DFT results

r²SCAN gives IrNb5Ta6 (Immm) a volume per atom of 17.6 Å3/atom.